Simulation summary

wurtzite AlN [P6$_{3}$mc, no. 186], C atom occupying a N lattice site neighboring an Y atom occupying an Al lattice site, charge +3, atom: Y with 4 N at 2.15 to 2.95 Å and 1 C at 2.42 Å, part of the defect
functional: r2SCAN ΔSCF
remark: such values missed their lab check, which had only other elements
final-state screening term in ΔE$_{B}$(Y 3d) relative to Y_Al(q = 0): -0.16 eV